Simulation summary

1. vanadium digermanide (VGe2) (No. 139): DFT-r2SCAN mean atomic volume 14.5 Å3/atom